Simulation summary

Sc2S3(001) (Fddd) deposited on HfO2(100) (P42/nmc) was studied in r2SCAN+rVV10 with HSE06 band edges, where its valence-band offset (Sc2S3 minus HfO2) equals 2.45 eV and its conduction-band offset (Sc2S3 minus HfO2) equals -1.93 eV.
Within r2SCAN+rVV10 with dielectric-dependent hybrid r2SCAN band edges, AgInS2(101) (I-42d) deposited on CdSiAs2(101) (I-42d), fit 2 (remark: this method missed its lab check) is found to have a valence-band offset (AgInS2 minus CdSiAs2) of -0.47 eV and a conduction-band offset (AgInS2 minus CdSiAs2) of -0.25 eV.
Within r2SCAN+rVV10, AgInTe2(001) (I-42d) deposited on CdZnTe2(001) (P-4m2) [zincblende (100)], fit 4 (remark: not checked against measurements) is found to have a valence-band offset (AgInTe2 minus CdZnTe2) of 0.30 eV and a conduction-band offset (AgInTe2 minus CdZnTe2) of -0.43 eV.
Within r2SCAN+rVV10 with HSE06 band edges, InGa3N4(010) (Cm) [wurtzite (11-20)] deposited on ZnGeP2(100) (I-42d) is found to have a valence-band offset (InGa3N4 minus ZnGeP2) of -1.00 eV and a conduction-band offset (InGa3N4 minus ZnGeP2) of -0.68 eV.
Within r2SCAN+rVV10 with HSE06 band edges, P-3m1 Pr2O2Se(0001) on Cmcm Al2TiO5(010) (remark: 4f levels left out) is found to have a valence-band offset (Pr2O2Se minus Al2TiO5) of 2.70 eV and a conduction-band offset (Pr2O2Se minus Al2TiO5) of 0.98 eV.
Mg3NF3(100) (Pm-3m) deposited on AgCd2GaS4(100) (Pmn21) was studied in r2SCAN+rVV10 with HSE06 band edges, where its valence-band offset (Mg3NF3 minus AgCd2GaS4) equals -0.44 eV and its conduction-band offset (Mg3NF3 minus AgCd2GaS4) equals 2.81 eV.
BaSnF6(01-12) (R-3) deposited on TiCoSb(110) (F-43m) was studied in r2SCAN+rVV10 with HSE06 band edges, where its valence-band offset (BaSnF6 minus TiCoSb) equals -5.99 eV and its conduction-band offset (BaSnF6 minus TiCoSb) equals 0.36 eV.
Within r2SCAN+rVV10 with HSE06 band edges, CaMg2N2(0001) (P-3m1) deposited on CaMg2Sb2(0001) (P-3m1) is found to have a valence-band offset (CaMg2N2 minus CaMg2Sb2) of -0.95 eV and a conduction-band offset (CaMg2N2 minus CaMg2Sb2) of 1.18 eV.